DFT results

## Sr5C2Te (Cm, No. 8)
DFT (r2SCAN) results
maximum local magnetic moment: 0.10 μB
μ_0M: 0.02 T
absolute DOS spin polarization at E_F: 43 %

## Cu2GeO4 (I4_1/a, No. 88), transition: Néel
HSE06 fit to orders results
HSE06 Weiss constant from a fit to ordered spin states: -104 K
expt.: Cu2GeO4 (spinel, I41/amd): Curie-Weiss temperature -89 K

## ScMoO3 (R-3, No. 148)
r2SCAN+U results
average volume per atom: 11.9 Å³/atom

## CoGeS3 (P4_2/mnm, No. 136)
DFT (r2SCAN) results
shear modulus G: 17 GPa
Young's modulus of elasticity: 44 GPa

## HfMoRu (P-3m1)
DFT (r2SCAN) results
average volume per atom: 16.4 Å³/atom

## LaCo2B2 (I4/mmm, No. 139)
DFT (r2SCAN) results
average volume per atom: 13.2 Å³/atom

## PtInS4 (P-3m1, No. 164)
r2SCAN+rVV10 results
ΔH_f: -0.46 eV/atom

## Cu4CrSe5 (R-3m, No. 166)
r2SCAN+rVV10 results
average volume per atom: 19.3 Å³/atom

## Ag22Cd14Zn8S9 (P-4m2, No. 115)
DFT (r2SCAN) results
theoretical density: 7.74 g/cm³
ΔE vs. competing phases: 38 meV atom⁻¹
cohesion energy: 2.53 eV/atom
DOS(E_F): 0.18 per eV per atom

## Zr3Mn3GaSn4 (P6_3/mmc, No. 194)
DFT (r2SCAN) results
energy lowering from the most stable collinear to a spiral spin structure: 0.0 meV per magnetic atom
spin rotation per unit length along the spiral propagation direction: 0 ° per nm
spin-spiral turn angle between the closest neighbors that turn, measured from collinear alignment: 0.00 deg

## (100)-oriented trilithium phosphate surface (Pnma, No. 62)
DFT (r2SCAN) results
specific surface energy: 0.59 J/m2

## ScRh3 (Pm-3m)
isotropic Eliashberg theory in r2SCAN results
r2SCAN superconducting transition temperature from isotropic Eliashberg theory: 0.6 K

## MoMnGe (Pnma, No. 62)
DFT (r2SCAN) results
average volume per atom: 14.6 Å³/atom

## NaAgCuAuS2 (P2/c, No. 13)
hybrid DFT (HSE06) results
computed direct gap E_g^dir: 1.59 eV
theoretical density: 6.21 g/cm³

## LiBeAlO3 (R3m, No. 160)
DFT (r2SCAN) results
shear modulus G: 130 GPa
Young's modulus of elasticity: 311 GPa

## AuSe2 (Pa-3, No. 205), spin-restricted
optB86b-vdW results
computed bandgap: 0.00 eV